First-principles data

r2SCAN+rVV10 gives a neutral vacancy on the Sb sublattice (V_Sb) in BaSb2 (barium antimonide) (P21/m) (in the antimony-rich limit, 2e position at fractional coordinates 0.45, 0.25, 0.9) a formation energy E_f of 0.7 eV.
r2SCAN+rVV10 predicts that a neutral vacancy on the Al sublattice (V_Al) in cubic antiperovskite La3AlN (Al-rich growth conditions) has a formation energy E_f of 3.0 eV.
r²SCAN gives a neutral vacancy on the O sublattice (V_O) in BiMg2O2(PO4) (Cmcm) (in the oxygen-rich limit, 8e position at fractional coordinates 0.17, 0, 0) a formation energy E_f of 4.6 eV.
r²SCAN predicts that a neutral vacancy on the Au sublattice (V_Au) in A15 Zr3Au (Au-rich growth conditions) has a formation energy E_f of 4.4 eV.
r²SCAN predicts that a neutral vacancy on the Ta sublattice (V_Ta) in La2ScTaO7 (lanthanum scandium tantalum oxide) (Imma) (Ta-rich growth conditions) has a formation energy E_f of 16.1 eV.
r²SCAN gives a neutral vacancy on the O sublattice (V_O) in Gd3Al5O12 garnet (O-rich growth conditions) a formation energy E_f of 6.9 eV.
r²SCAN predicts that a neutral Zr vacancy in ZrSiO4 (I41/amd) (Zr-rich) has a formation energy E_f of 19.9 eV.
r²SCAN predicts that a neutral vacancy on the Si sublattice (V_Si) in Er2RhSi3 (erbium rhodium silicide) (P63/mmc) (Si-rich growth conditions) has a formation energy E_f of 2.6 eV.